Simulation summary

formula & system & method & remark & Si 2p3/2 XPS peak position on a binding-energy scale zeroed at the adsorbate-free surface's vacuum level and calibrated with one measured line [eV] & Si 2p3/2 binding energy shift relative to the substrate peak [eV] \\
\hline
dimerized Si(100) (2×1) with a monolayer of Cl, one on each dimer atom & surface Si atom (bonded to Cl and Si, and to 2 F of the adsorbate; 0.1 Å above the adsorbate-free surface's top heavy atom) beside reacted ClF3 (split into Cl (on Si) and 3 × F (on Si)), adsorbed at a surface density of 0.85 × 10¹⁴ per cm² & HSE06 ΔSCF on r2SCAN+rVV10 geometries & other products may be lower & 108.30 & 3.23 \\
low-cristobalite SiO$_2$ (101) facet terminated by single silanols at 4.9/nm² & Si atom (in C6H16NSi; bonded to N and 2 C, and to O of the surface) of the adsorbed product of the step O-H* + SiMe3(NEt2) → O-SiMe2(NEt2)* + CH4, adsorbed at a surface density of 0.61 × 10¹⁴ per cm² & HSE06 ΔSCF on r2SCAN+rVV10 geometries & its lab check passed, but had no case like this; the product may have lower forms & 106.96 & -1.73 \\